Calculated properties

- Ir2VZn (P4/mmm, #123): PBEsol lowest optical-branch frequency at the BZ center (negative for an imaginary mode) 88.30 1/cm